[r2SCAN with HSE06 band edges] ferroelectric LiNbO₃, Y_Nb center, optimal growth conditions for doping, Y at -8.67 eV and Nb at -7.72 eV on a chemical-potential scale where the pure elements are 0 (remark: not checked against measurements): formation energy (E_F = E_g/2) = 2.06 eV
[rev-vdW-DF2 with HSE06 band edges] B-Nb₂O₅ (No. 15), Mo_Nb center, using elemental reference phases for the atomic chemical potentials (remark: not checked against measurements): formation energy (E_F = E_g/2) = 1.95 eV, preferred defect charge q with the electron chemical potential at mid-gap = 1 e
[r2SCAN with HSE06 band edges] MgO (Fm-3m), As on Mg's site, with the pure elements as reservoirs (remark: not checked against measurements): formation energy (E_F = E_g/2) = 6.40 eV, preferred defect charge q with the electron chemical potential at mid-gap = 1 e
[rev-vdW-DF2 with HSE06 band edges] ZnInGaO₄ (No. 160), B_O center, 3a site, 3-fold coordinated by Ga, average neighbour distance 1.91 Å, with elemental reservoirs (remark: a lower state may be missing; not checked against measurements): formation energy (E_F = E_g/2) = 1.68 eV, preferred defect charge q with the electron chemical potential at mid-gap = 3 e
[rev-vdW-DF2 with HSE06 band edges] CaF2 (Fm-3m), interstitial Ti, with the pure elements as reservoirs (remark: a lower state may be missing; an unsure finite-size correction; not checked against measurements): formation energy (E_F = E_g/2) = 0.57 eV, preferred defect charge q with the electron chemical potential at mid-gap = 2 e
[r2SCAN with HSE06 band edges] 3C-SiC (F-43m), Be on C's site, with the pure elements as reservoirs (remark: not checked against measurements): formation energy (E_F = E_g/2) = 5.62 eV, preferred defect charge q with the electron chemical potential at mid-gap = 1 e
[hybrid DFT (HSE06)] β-Ga2O3 (C2/m), interstitial Ar, with the pure elements as reservoirs (remark: a lower state may be missing; the guest may have taken a host atom's site; not checked against measurements): formation energy (E_F = E_g/2) = 6.74 eV, preferred defect charge q with the electron chemical potential at mid-gap = 2 e, defect formation energy at the valence band maximum (q = +2) = 2.52 eV
[hybrid DFT (HSE06)] Si, La_Si center, using elemental reference phases for the atomic chemical potentials (remark: not converged with the cell's size; a hybrid suits this metal reservoir poorly; not checked against measurements): formation energy (E_F = E_g/2) = 2.61 eV, preferred defect charge q with the electron chemical potential at mid-gap = 0.00 e, defect formation energy at the valence band maximum (q = +1) = 2.05 eV, defect formation energy at the valence band maximum (q = 0) = 2.61 eV
[r2SCAN+rVV10 with HSE06 band edges] GeAsSe (No. 52), Feᵢ center, using elemental reference phases for the atomic chemical potentials (remark: a lower state may be missing; not checked against measurements): formation energy (E_F = E_g/2) = 1.29 eV, preferred defect charge q with the electron chemical potential at mid-gap = 1 e
[r2SCAN with HSE06 band edges] cubic BN, Sb_B center, using elemental reference phases for the atomic chemical potentials (remark: not converged with the cell's size; an unsure finite-size correction; not checked against measurements): formation energy (E_F = E_g/2) = 13.82 eV, preferred defect charge q with the electron chemical potential at mid-gap = 2 e
[rev-vdW-DF2 with HSE06 band edges] ordered Ge₀.₂₅Si₀.₇₅ (No. 115), Be_Ge center, ordered alloy, chemical potentials referenced to the elemental phases (remark: not checked against measurements): formation energy (E_F = E_g/2) = 1.45 eV, preferred defect charge q with the electron chemical potential at mid-gap = -2 e
[hybrid DFT (HSE06)] tetragonal GeO₂, C_Ge center, using elemental reference phases for the atomic chemical potentials (remark: not checked against measurements): formation energy (E_F = E_g/2) = 5.31 eV, preferred defect charge q with the electron chemical potential at mid-gap = 0.00 e, defect formation energy at the valence band maximum (q = +1) = 4.59 eV, defect formation energy at the valence band maximum (q = 0) = 5.31 eV
[hybrid DFT (HSE06)] WO₃ (No. 14), Ge_W center, using elemental reference phases for the atomic chemical potentials (remark: a hybrid suits this metal reservoir poorly; not checked against measurements): formation energy (E_F = E_g/2) = 5.74 eV, preferred defect charge q with the electron chemical potential at mid-gap = -2 e, defect formation energy at the valence band maximum (q = +3) = 1.96 eV, defect formation energy at the valence band maximum (q = +2) = 3.13 eV, defect formation energy at the valence band maximum (q = -2) = 8.85 eV
[rev-vdW-DF2 with HSE06 band edges] HfZrO4 (Cmmm), Zn on Hf's site, with the pure elements as reservoirs (remark: not checked against measurements): formation energy (E_F = E_g/2) = 6.84 eV, preferred defect charge q with the electron chemical potential at mid-gap = -2 e
[r2SCAN with HSE06 band edges] B₄C (No. 8), Oᵢ center, using elemental reference phases for the atomic chemical potentials (remark: a lower state may be missing; not checked against measurements): formation energy (E_F = E_g/2) = -1.75 eV, preferred defect charge q with the electron chemical potential at mid-gap = 0.00 e
[r2SCAN with HSE06 band edges] GaN, Rh_Ga center, using elemental reference phases for the atomic chemical potentials (remark: not checked against measurements): formation energy (E_F = E_g/2) = 4.82 eV, preferred defect charge q with the electron chemical potential at mid-gap = 1 e